| Compound | Space group | Method | Remark | Calculated widest gap near the Fermi level [eV] | Calculated gap between filled and empty levels [eV] |
|---|---|---|---|---|---|
| inverse spinel Co2TiO4 | Imma | r2SCAN meta-GGA | not the ground state | 0.580 | 0.580 |